Calculations on the gas-phase dissociative electron attachment e⁻ + RuEt(CO) → RuEt⁻ + CO with B2GP-PLYP-D3(BJ)//ωB97X-D3(BJ) (remark: not checked against measurements) yield a thermochemical threshold Eth(0 K) of 2.03 eV.
With r2SCAN-D4//ωB97X-D3(BJ), we obtain for the reaction CF₂Cl(g) + e⁻ → CFCl⁺(g) + F(g) + 2e⁻ (remark: not checked against measurements) a thermochemical threshold Eth(0 K) of 14.08 eV.